Computed values

| compound | symmetry | system | theory | result |
|---|---|---|---|---|
| NdCuAl3 | I4mm | - | r²SCAN | volume per atom 18.9 Å³/atom |
| marcasite-type CuSe2 | - | - | GGA-PBE | magnetic moment per atom 0.00 μB/atom |
| BeGa2Se4 | I-4 | - | r²SCAN | density 4.92 g/cm³; energy above the convex hull of competing phases -8 meV per atom; atomization energy per atom 3.58 eV/atom |
| Ba2LuIn3O8 | Pmc21 | - | r²SCAN | r2SCAN electronic dielectric constant 4.35 |
| Si: the Si(001) surface with 2 Ge, 1 Sb and 1 Si added, structure 24cbec | - | - | PBEsol | energy relative to the initial configuration -1.70 eV |
| InNbTeO5(TeO3) | Pca21 | - | r²SCAN | density 6.10 g/cm³; energy above the convex hull of competing phases -7 meV per atom; atomization energy per atom 4.80 eV/atom |
| CuBSeS | Pna21 | - | HSE | calculated lowest direct bandgap 3.15 eV |
| NaSrPd4 | Cmmm | - | LDA | K_0 81 GPa |
| LaIr3Al2 | P6/mmm | - | r²SCAN | volume per atom 17.5 Å³/atom |
| RbRaBaPt | P3m1 | - | r2SCAN+rVV10 | density 4.86 g/cm³; energy above the convex hull of competing phases 15 meV per atom; atomization energy per atom 3.17 eV/atom; DOS at the Fermi level 0.56 per eV per atom |
| Ca3Pd4Si4 | I4/mmm | - | r²SCAN | volume per atom 19.0 Å³/atom |
| Ba(OH)2 | C2 | compare: structure | LDA against the same structure | LDA energy above the lower-energy polymorph in the trial report 31 meV per atom |